Simulation summary

| Formula | Space group | System | Method | Remark | Result |
|---|---|---|---|---|---|
| Ag4CuIn | Cm | neutral In vacancy (12-fold site), 36-atom cell, from the pure elements | r2SCAN | - | defect formation enthalpy ΔH$_f$ 0.51 eV |
| Sn$_3$Pt$_2$S$_8$Se$_2$ | P3m1 | neutral sulfur vacancy defect (site 3 of 8), 60-atom supercell, referenced to the pure elements | LDA | doubtful: it includes the strain energy of another functional's geometry | defect formation enthalpy ΔH$_f$ 1.94 eV |
| Sn2S3Te | P1 | Se substituting for Te (site 1 of 2), 1 in 4 | HISS | - | electronic DOS in a window of about ±0.4 eV centered on the Fermi energy 0.050 states/eV per atom |
| alpha-molybdenum diboride | - | yttrium replacing molybdenum, substituted fraction x = 1/8 | LDA | - | electronic DOS in a window of about ±0.4 eV centered on the Fermi energy 0.444 states/eV per atom |
| CrSnO$_2$ | P6$_3$/mmc | neutral tin on the chromium site, 32-atom host supercell | LDA | - | electronic DOS in a window of about ±0.4 eV centered on the Fermi energy 0.151 states/eV per atom; spin polarization near the Fermi level 17.20 %; total magnetic moment per cell 20.74 Bohr magnetons; maximum spin magnetic moment on a single atom 3.052 Bohr magnetons |
| Ti2Rh | I4/mmm | V substituting for Ti, 1 in 18 | PBEsol | - | electronic DOS in a window of about ±0.4 eV centered on the Fermi energy 0.623 states/eV per atom |
| Hf$_6$VBi$_2$ | P31m | tin replacing bismuth, substituted fraction x = 1/6 | HSE06 | - | electronic DOS in a window of about ±0.4 eV centered on the Fermi energy 0.581 states/eV per atom |
| LiBiF$_4$ (101) surface | I4$_1$/a | t$_{film}$ = 9.6 Å | SevenNet-0 (machine-learned potential) | - | surface energy per unit area 0.56 J/m^2 |
| magnesium selenate (MgSeO$_4$) | I-4 | (100) face, t$_{film}$ = 10.8 Å | N12-SX | - | calculated E$_g$^dir 5.532 eV |
| Cs$_2$KIrBr$_6$ | Fm-3m | palladium replacing iridium, substituted fraction x = 1/4 | r2SCAN | - | unit cell dimension a 11.24 Å; doped-site bond distance d$_{avg}$, averaged over the 6 nearest neighbours 2.554 Å; relative change in mean atomic volume 0.496 % |
| VSnO$_4$ (110) surface | I4$_1$md | t$_{film}$ = 9.2 Å | PBEsol | doubtful | surface energy per unit area 0.76 J/m^2 |
| Ti$_3$Fe$_5$RuGe$_3$ | Imm2 | - | PBEsol+DMFT | - | long-time d-shell moment in the paramagnet (maximum over sites) 0.110 Bohr magnetons; largest instantaneous d-shell magnetic moment 1.641 Bohr magnetons |
| Hf$_2$Pt$_2$InSb (110) surface | I-42d | t$_{film}$ = 6.7 Å | PET-OMat-S+D3(BJ) (machine-learned potential) | - | surface energy per unit area 2.01 J/m^2 |
| cesium graphite (CsC$_8$) | P6/mmm | - | PBEsol | - | volume 13.9 A^3/atom |
| CaLaSe2 | I41/amd | neutral Ca vacancy, 32-atom cell | SG4 | - | electronic DOS in a window of about ±0.4 eV centered on the Fermi energy 0.387 states/eV per atom |
| SrScP | P4/nmm | - | PBEsol | without LO-TO splitting | highest-frequency Γ mode without LO–TO splitting 327 cm-1 |
| WAlO$_4$ (010) surface | Cmmm | t$_{film}$ = 13.3 Å | SCAN+rVV10 | - | electronic DOS in a window of about ±0.2 eV centered on the Fermi energy 0.284 states/eV per atom |
| alpha-silver gallium oxide | - | zirconium replacing gallium, substituted fraction x = 1/7 | rSCAN | doubtful: it includes the strain energy of another functional's geometry | substitutional energy -2.93 eV |
| Ta$_3$In | Pm-3n | cadmium replacing indium, substituted fraction x = 1/8 | PBEsol | - | electronic DOS in a window of about ±0.4 eV centered on the Fermi energy 1.224 states/eV per atom |
| GaBAs$_2$ | I-42d | silicon replacing gallium, substituted fraction x = 1/16 | r2SCAN | - | unit cell dimension a 5.283 Å; c-axis length 10.13 Å; doped-site bond distance d$_{avg}$, averaged over the 4 nearest neighbours 2.401 Å; relative change in mean atomic volume -0.320 % |
| Ir$_2$NiGa | Fm-3m | manganese replacing iridium, substituted fraction x = 1/16 | r2SCAN | - | unit cell dimension a 5.957 Å; doped-site bond distance d$_{avg}$, averaged over the 8 nearest neighbours 2.555 Å; relative change in mean atomic volume 0.019 % |
| WMo$_2$VTe$_8$ | P-6m2 | antimony replacing tungsten, substituted fraction x = 1/4 | rVV10 | doubtful | substitutional energy 2.07 eV |
| Pd$_2$Te$_2$SeS | P3m1 | ultrathin sheet, 1 ML | HSE06+D3(BJ) | doubtful: it includes the strain energy of another functional's geometry | formation energy per atom -0.19 eV atom⁻¹ |
| dimolybdenum carbide (Mo$_2$C) | I4/mcm | - | PBEsol | - | electronic DOS in a window of about ±0.4 eV centered on the Fermi energy 0.615 states/eV per atom |